{"compound": "the aqueous equilibrium [Ce(SO4)(H2O)7]²⁺ + SO4²⁻ ⇌ [Ce(SO4)2(H2O)5] + 2 H2O", "system": "ligand, in any protonation state: sulfate", "method": "PBE0-D3(BJ)/SMD//B3LYP-D4 with no outer waters", "remark": "the same calculation in ωB97M-V/SMD missed its lab check; the method's mean absolute error on like measurements is 10.0 log units", "log stability constant (log₁₀ K) at 25 °C": 18.0}